First-principles data

According to DFT (r2SCAN), a (001)-oriented film of Rh2CoTe4 (about 12 Å thick (on the ordered crystal's own axes)) has a net magnetization of 0.20 Bohr magnetons per atom.
According to optB88-vdW, the point defect Nb_V in V2ZrB2 [I4/mmm, #139] (1 in 10) (remark: doubtful: it includes the strain energy of another functional's geometry) has a ΔE_sub of 0.61 eV.
According to DFT-PBEsol, a (100)-oriented film of GaCo3 (about 7 Å thick, with Sn for the outermost Ga) has a work function Φ of 4.68 eV.
At the HISS level, the (11-20) face of GaAcF6 [R-3m, #166] (3.6 Å film) shows an E_vac − E_CBM of 2.28 eV.
According to SevenNet-0 (machine-learned potential), the neutral point defect Ni_Co in Al3Ni3PtCo [P4mm, #99] (32-atom cell, from the pure elements) has a formation enthalpy of -0.02 eV.
At the r2SCAN+rVV10 level, a neutral S-on-Se antisite in SrGa2S2Se2 [Cccm] (42-atom cell) shows a theoretical largest energy gap near the Fermi level of 2.603 eV and a theoretical ε(lowest unoccupied) − ε(highest occupied) of 2.603 eV.
At the optB88-vdW level, HfTe4 [P4/mcc, #124] shows a N(E) within ~0.4 eV of E_F of 0.267 states/eV per atom.
At the DFT-PBEsol level, a (11-20) film of Rb2K2BeAs2 (about 8 Å thick (on the ordered crystal's own axes), with Mg for the outermost Be) shows a theoretical minimum vertical band gap of 0.304 eV.
According to DFT-PBEsol, the point defect Er_V in scheelite VLuO4 (1 in 4) has a total spin magnetic moment of the cell of 5 Bohr magnetons and a largest single-site spin moment (m_max) of 3.092 Bohr magnetons.
At the DFT (r2SCAN) level, In2Al2Cu4La3 [Fmm2, #42] (remark: doubtful: it includes the strain energy of another functional's geometry) shows an enthalpy of formation of -0.36 eV/atom.
At the DFT (r2SCAN) level, HgCs4P2 [R-3m, #166] shows a volume per atom of 45.3 A^3/atom.
At the DFT-PBEsol level, the (1 1 0) face of Al5Ni2Co3 [P4/mmm, #123] (8.0 Å film) shows a work function Φ of 4.90 eV.